Calculated properties

At the PBE level, a neutral vacancy on the O sublattice (site 2 of 4) in monoclinic HfSn3O8 in P2/m, monoclinic (24-atom cell) shows an average displacement of first-nearest-neighbor atoms away from the defect site of -0.030 Å and a largest host-atom relaxation distance of 0.192 Å. At the PBE level, a neutral Ti vacancy (site 3 of 4) in Ti4NiAl11 in P4mm (32-atom cell) shows an average displacement of first-nearest-neighbor atoms away from the defect site of -0.081 Å and a largest host-atom relaxation distance of 0.168 Å. At the r2SCAN level, a neutral Sc-on-Hg antisite (site 1 of 2) in ZrScHg6 in P-6m2 (24-atom cell) shows an average displacement of first-nearest-neighbor atoms away from the defect site of -0.019 Å and a largest host-atom relaxation distance of 0.205 Å. According to r2SCAN, a neutral vacancy on the Ba sublattice in cubic BaAl2 in Fd-3m, cubic (24-atom cell) has an average displacement of first-nearest-neighbor atoms away from the defect site of -0.040 Å and a largest host-atom relaxation distance of 0.158 Å. At the PBE+D3(BJ) level, a neutral Se-on-Pd antisite (next to 6 Te) in Pd2Te2SeS in P3m1 (36-atom cell) shows an average displacement of first-nearest-neighbor atoms away from the defect site of 0.153 Å and a largest host-atom relaxation distance of 0.188 Å. At the PBE level, a neutral vacancy on the Nb sublattice (next to 4 As and 2 P) in orthorhombic ordered NbAs0.5P0.5 in Imm2, orthorhombic (under +2% of biaxial strain in the (001) plane ({001} on the underlying tetragonal axes), 36-atom cell) shows an average displacement of first-nearest-neighbor atoms away from the defect site of -0.043 Å and a largest host-atom relaxation distance of 0.078 Å. At the PBEsol level, a neutral vacancy on the Cu sublattice (next to 5 Al and 7 Cu) in monoclinic Cu3Al in P21/m, monoclinic (32-atom cell) shows an average displacement of first-nearest-neighbor atoms away from the defect site of -0.024 Å and a largest host-atom relaxation distance of 0.174 Å. At the PBE level, a neutral Hf vacancy (next to 6 N) in Hf4CN3 in Pm-3m (32-atom cell) shows an average displacement of first-nearest-neighbor atoms away from the defect site of 0.085 Å and a largest host-atom relaxation distance of 0.085 Å. According to r2SCAN, a neutral vacancy on the Ti sublattice in tetragonal TiTaNb2C4 in P4mm, tetragonal (32-atom cell) has an average displacement of first-nearest-neighbor atoms away from the defect site of 0.069 Å and a largest host-atom relaxation distance of 0.095 Å. At the rev-vdW-DF2 level, a neutral vacancy on the Te sublattice (site 1 of 4) in trigonal GeSb4Te7 (36-atom cell) shows an average displacement of first-nearest-neighbor atoms away from the defect site of -0.159 Å and a largest host-atom relaxation distance of 0.163 Å. At the PBEsol level, a neutral vacancy on the Sr sublattice (site 2 of 2) in tetragonal Sr3CuFe2O6 in P4/mmm, tetragonal (48-atom cell) shows an average displacement of first-nearest-neighbor atoms away from the defect site of 0.104 Å and a largest host-atom relaxation distance of 0.189 Å. According to PBEsol, a neutral Si vacancy (site 1 of 4) in GeSi2N4 in Pm (28-atom cell) has an average displacement of first-nearest-neighbor atoms away from the defect site of 0.054 Å and a largest host-atom relaxation distance of 0.166 Å. At the r²SCAN+D3(BJ) level, a neutral Se-on-S antisite (site 2 of 3) in trigonal TiMoS3Se in P3m1, trigonal (24-atom cell) shows an average displacement of first-nearest-neighbor atoms away from the defect site of 0.029 Å and a largest host-atom relaxation distance of 0.041 Å. According to PBE, a neutral vacancy on the O sublattice (next to 2 Li, 1 Ni and 1 W) in triclinic Li2NiW2O8 in P-1, triclinic (26-atom cell) has an average displacement of first-nearest-neighbor atoms away from the defect site of 0.128 Å and a largest host-atom relaxation distance of 0.278 Å. At the PBEsol level, a neutral Sc vacancy (site 2 of 3) in YSc3InN5 in Cm (30-atom cell) shows an average displacement of first-nearest-neighbor atoms away from the defect site of 0.174 Å and a largest host-atom relaxation distance of 0.236 Å. According to r2SCAN, a neutral P-on-As antisite (site 2 of 4) in monoclinic ordered GaP0.2As0.8 in Cm, monoclinic (30-atom cell) has an average displacement of first-nearest-neighbor atoms away from the defect site of -0.063 Å and a largest host-atom relaxation distance of 0.066 Å. At the r2SCAN level, a neutral vacancy on the Ir sublattice in tetragonal IrO2 in P42/mnm, tetragonal (24-atom cell) shows an average displacement of first-nearest-neighbor atoms away from the defect site of 0.101 Å and a largest host-atom relaxation distance of 0.140 Å. At the PBEsol level, a neutral Pb-on-S antisite (site 3 of 3) in triclinic Pb7S5Te2 in P-1, triclinic (28-atom cell) shows an average displacement of first-nearest-neighbor atoms away from the defect site of 0.118 Å and a largest host-atom relaxation distance of 0.218 Å. According to r²SCAN+D3(BJ), a neutral vacancy on the Mo sublattice (site 1 of 3) in trigonal ordered W0.25Mo0.75SSe in P3m1, trigonal (36-atom cell) has an average displacement of first-nearest-neighbor atoms away from the defect site of 0.038 Å and a largest host-atom relaxation distance of 0.180 Å. According to PBEsol, a neutral vacancy on the Pb sublattice (site 4 of 5) in triclinic Pb5SnS4Se2 in P1, triclinic (36-atom cell) has an average displacement of first-nearest-neighbor atoms away from the defect site of 0.095 Å and a largest host-atom relaxation distance of 0.171 Å. At the PBE level, a neutral vacancy on the Ga sublattice (site 2 of 2) in monoclinic InGa2Al3N6 in Cm, monoclinic (36-atom cell) shows an average displacement of first-nearest-neighbor atoms away from the defect site of 0.267 Å and a largest host-atom relaxation distance of 0.312 Å. At the r²SCAN+D3(BJ) level, a neutral Sn-on-Se antisite (site 5 of 6) in trigonal HfSnPtSe6 in P3m1, trigonal (36-atom cell) shows an average displacement of first-nearest-neighbor atoms away from the defect site of 0.009 Å and a largest host-atom relaxation distance of 0.078 Å. According to PBEsol, a neutral Ga-on-B antisite (site 3 of 4) in monoclinic Ga3B4As7 in Cm, monoclinic (42-atom cell) has an average displacement of first-nearest-neighbor atoms away from the defect site of 0.245 Å and a largest host-atom relaxation distance of 0.364 Å. At the r2SCAN level, a neutral Sc-on-Al antisite in cubic ordered Sc0.25Al0.75N in Pm-3m, cubic (32-atom cell) shows an average displacement of first-nearest-neighbor atoms away from the defect site of 0.087 Å and a largest host-atom relaxation distance of 0.093 Å. At the PBEsol level, a neutral vacancy on the O sublattice in monoclinic KReO4 in C2/c, monoclinic (24-atom cell) shows an average displacement of first-nearest-neighbor atoms away from the defect site of 0.157 Å and a largest host-atom relaxation distance of 0.345 Å. At the PBE+D3(BJ) level, a neutral Se vacancy (site 3 of 3) in MoWSSe3 in P3m1 (24-atom cell) shows an average displacement of first-nearest-neighbor atoms away from the defect site of -0.077 Å and a largest host-atom relaxation distance of 0.097 Å. At the r2SCAN level, a neutral Si-on-vanadium antisite in A15 V3Si (32-atom cell) shows an average displacement of first-nearest-neighbor atoms away from the defect site of 0.024 Å and a largest host-atom relaxation distance of 0.086 Å. At the r2SCAN level, a neutral vacancy on the Ga sublattice in rhombohedral ordered In0.5Ga0.5Te in R-3m, rhombohedral (28-atom cell) shows an average displacement of first-nearest-neighbor atoms away from the defect site of 0.008 Å and a largest host-atom relaxation distance of 0.085 Å. At the PBEsol level, a neutral vacancy on the Te sublattice in rock-salt InTe (32-atom cell) shows an average displacement of first-nearest-neighbor atoms away from the defect site of -0.269 Å and a largest host-atom relaxation distance of 1.373 Å. At the r2SCAN level, a neutral Cd-on-Mg antisite (next to 1 S and 3 Te) in trigonal ordered Cd0.25Mg0.75S0.75Te0.25 in P3m1, trigonal (32-atom cell) shows an average displacement of first-nearest-neighbor atoms away from the defect site of 0.068 Å and a largest host-atom relaxation distance of 0.070 Å. At the r2SCAN level, a neutral Mg vacancy in rock-salt MgSe in Fm-3m (54-atom cell) shows an average displacement of first-nearest-neighbor atoms away from the defect site of 0.068 Å and a largest host-atom relaxation distance of 0.068 Å. According to PBE, a neutral vacancy on the Eu sublattice in tetragonal EuY2Se4 in I-42d, tetragonal (28-atom cell) has an average displacement of first-nearest-neighbor atoms away from the defect site of 0.043 Å and a largest host-atom relaxation distance of 0.134 Å.